With HSE06 on r2SCAN geometries, we obtain for a Zn atom (bonded to 5 O; to 4 O without the defect; 3.67 Å from the defect) at interstitial H (charge -1; as a hydroxyl; nearest metals Zn at 2.5 Å, Zn at 2.5 Å, Zn at 2.5 Å, Zn at 2.6 Å and Zn at 3.1 Å) in non-crystalline In-Zn oxide of metal composition In:Zn = 1:5 (remark: such values missed their lab check; a learned potential made the glass; it may ionize in a larger cell; metals trap two of the electrons, and in HSE06 such forms are almost never as stable as charge +1; the sign means little, as η is near 1) a quadrupole coupling C_Q of ⁶⁷Zn of -13.4 MHz.